At the HSE06 level, ZrCrNi4 in F-43m (remark: not the ground state) shows an electronic DOS in a window of about ±0.4 eV centered on the Fermi energy of 0.441 states/eV per atom, a spin polarisation near the Fermi level of -8.21 % and a maximum local spin moment of 3.916 μ_B. At the r2SCAN+D3(BJ)-ATM level, substitutional S on the Se site in ScYSe2 in R-3m (1 of 14 replaced) shows an electronic DOS in a window of about ±0.4 eV centered on the Fermi energy of 0.495 states/eV per atom. At the HSE06 level, substitutional Zn on the Al site in AlTi2 in I4/mmm (1 of 9 replaced) shows a substitutional energy of 0.34 eV. According to r2SCAN+D3(BJ), substitutional Sb on the Si site (site 2 of 2) in SiO2 in Cc (1 of 12 replaced) has a calculated largest Eg near the Fermi energy of 3.197 eV and a calculated occupied-unoccupied gap of 1.306 eV. When undoped SiO2 (amorphous, fused silica) is measured, the band gap is 9.0 eV (298 K). At the MACE-MPA-0 (machine-learned potential) level, Ge3Si2C in I-4m2 shows an incompressibility of 99 GPa. According to SevenNet-l3i5 (machine-learned potential), MnMo5Nb6 in Immm has an arithmetic mean of the Voigt and Reuss shear moduli of 36.15 GPa, a Hill-averaged Young's modulus of 102.4 GPa, a VRH Poisson's ratio of 0.416, a polycrystalline longitudinal sound velocity of 5.279 km/s, a transverse sound velocity vt of the polycrystalline aggregate of 1.998 km/s and an elastic-constant Debye temperature TD of 264.1 K. At the r2SCAN level, HfTaNb4B8 in C2/m shows a reflectance at 589 nm of 52.99 %, a RI at 589 nm of 3.321, a RI at 193 nm of 2.079 and an extinction coefficient k at 193 nm of 2.162. At the r2SCAN level, a neutral Co interstitial in Al2CoHf in P4/mmm (32-atom simulation cell, with respect to the elemental phases) shows a formation energy of 2.66 eV. According to r2SCAN+rVV10, FeMnAs in F-43m (remark: doubtful) has an electronic DOS in a window of about ±0.4 eV centered on the Fermi energy of 0.712 states/eV per atom, a spin polarisation near the Fermi level of 89.29 % and a maximum local spin moment of 3.475 μ_B. Measurements on FeMnAs (Cu2Sb type, P4/nmm) find an ordered moment of 3.6 μB (for Mn, M(II) site, mainly Mn). According to HSE06, ordered CaBiO2I0.25Br0.5Cl0.25 in P1 has a formation energy from the elements of -1.99 eV per atom. According to r2SCAN, Cl substituting for O (next to 2 In and 1 Ir) in IrInO4 in P21/c (1 in 16) has a substitutional energy of 1.95 eV. According to r2SCAN, a (10-10)-oriented ZnCuY surface in P-62m (d_slab = 12.2 Å) has a vacuum work function of 3.18 eV. At the PBEsol level, a neutral Sn interstitial in Sn2Zn2Ba3 in C2/m (simulation box of 28 atoms) shows an electronic DOS in a window of about ±0.4 eV centered on the Fermi energy of 0.633 states/eV per atom. According to HSE06, a (0 0 1)-oriented V surface in Pm-3n (d_slab = 4.1 Å) has an electronic DOS in a window of about ±0.2 eV centered on the Fermi energy of 0.882 states/eV per atom. According to optB88-vdW, substitutional Pt on the Rh site (site 2 of 3) in AgRh4La2As3 in C222 (1 of 12 replaced) (remark: doubtful: it includes the strain energy of another functional's geometry) has a substitutional energy of 0.38 eV. At the r2SCAN level, Ge substituting for Pb (site 1 of 2) in Pb3SnSe4 in Pmn21 (1 in 12) shows a substitutional energy of 1.10 eV. According to PET-OMat-S (machine-learned potential), the (10-10) surface of FeCo3Ni8 in P-31m (11.0 Å film) has a surface energy σ of 2.50 J m-2. At the PBEsol level, the (100) surface of Cd4SnSe5 in I4/mmm (6.0 Å film) shows a surface energy σ of 0.63 J m-2. At the r2SCAN level, ZrHf2C3 in I4/mmm shows an average volume per atom of 12.7 Å³ per atom. At the r2SCAN level, a (0 0 1)-oriented SnCr4S8 surface in F-43m (d_slab = 15.0 Å) (remark: doubtful) shows a vacuum work function of 5.55 eV. At the PBEsol level, HfNH in F-43m shows a formation energy from the elements of -1.31 eV per atom. According to rev-vdW-DF2, substitutional Cd on the Al site in AlY3O6 in Cmc2_1 (1 of 4 replaced) has a calculated largest Eg near the Fermi energy of 3.322 eV and a calculated occupied-unoccupied gap of 0.422 eV. According to PBEsol, a (10-10)-oriented Bi2Zr6Mg surface in P-62m (d_slab = 20.2 Å) has an electronic DOS in a window of about ±0.2 eV centered on the Fermi energy of 0.939 states/eV per atom. At the PBEsol+D3 level, a (11-20)-oriented ordered Hg0.75Zn0.25Te surface in R3m (d_slab = 9.1 Å) shows a calculated bandgap energy of 1.17 eV. According to PBEsol, a (11-20)-oriented Co2Ir surface in P-6m2 (d_slab = 5.2 Å) (remark: not the ground state) has an average nearest-neighbor distance ⟨dNN⟩ of 2.394 angstrom, a vertical distance between the film's topmost and bottommost nuclei of 3.748 angstrom and a minimum interatomic distance of 2.307 angstrom. At the PBEsol level, the (001) surface of Mn3CoSi in P213 (11.9 Å film) (remark: doubtful: the cells may be in different spin or electronic states, so their differences needn't come from the stated change) shows a magnetic moment per atom of 0.45 μB per atom. At the r2SCAN level, Ti3Ru in Immm shows an a-axis length of 3.099 angstrom, a b lattice parameter of 4.483 angstrom, a cell length c of 9.024 angstrom, a ρ of 6.480 g/cc, an average nearest-neighbor distance ⟨dNN⟩ of 2.613 angstrom and a minimum interatomic distance of 2.575 angstrom. According to optPBE-vdW, a (1 0 0)-oriented CoCeGe3 surface in I4mm (d_slab = 6.4 Å) (remark: doubtful: it includes the strain energy of another functional's geometry) has a surface energy σ of 1.05 J m-2. According to PBEsol, ordered BaGa1.5Al0.5 in Fmmm has an electronic DOS in a window of about ±0.4 eV centered on the Fermi energy of 0.667 states/eV per atom. At the r2SCAN level, neutral Ti on the Hf site in ordered Hf0.5Ti0.5Rh3 in P4/mmm (simulation box of 32 atoms) shows an electronic DOS in a window of about ±0.4 eV centered on the Fermi energy of 0.854 states/eV per atom. According to PET-OMat-S (machine-learned potential), Al substituting for In (next to 2 Sb and 2 Te) in AgIn3Sb2Te2 in P-4m2 (1 in 12) has a substitutional energy of -0.09 eV. According to TM, a neutral missing Cu atom (site 2 of 3) in Al4Cu3Ru in P4/mmm (32-atom simulation cell, with respect to the elemental phases) (remark: doubtful: it includes the strain energy of another functional's geometry) has a formation energy of 0.71 eV.